| compound | symmetry | system | method | remark | result |
|---|---|---|---|---|---|
| BaPbO3 | Pm-3m | constrained to the BaMoO3 lattice | PW91 | doubtful | N(E) within ~0.2 eV of EF 0.034 states/eV per atom |
| TaNbC2 | Ama2 | - | DFT-LDA | doubtful: it includes the strain energy of another functional's geometry | formation energy from the elements -0.21 eV/atom |
| In3GaPSb3 | Pmm2 | +2.4% axial strain in the [001] direction | r²SCAN+rVV10 | - | strain energy 2.254 meV/atom; σ_uniaxial (tensile > 0) 1.054 GPa |
| Pt3Se4Te2 | - | two-dimensional structure | DFT (PBE) | doubtful | work function φ 4.71 eV |